Calculated properties

Task: estimate the DFT-r2SCAN result for the Σ17 (223)[1-10] symmetric tilt grain boundary in diamond-cubic Ge (remark: from thin grains and few k-points, so it can be tenths of an eV off; a lower structure may exist; may depend on the cell's size).
Answer: highest occupied level relative to the bulk valence band maximum -0.21 eV and lowest empty level relative to the bulk conduction band minimum -0.10 eV

Task: estimate the DFT-r2SCAN result for the Σ65 (810)[001] symmetric tilt grain boundary in diamond-cubic Si (remark: from thin grains and few k-points, so it can be tenths of an eV off).
Answer: highest occupied level relative to the bulk valence band maximum -0.02 eV and lowest empty level relative to the bulk conduction band minimum 0.01 eV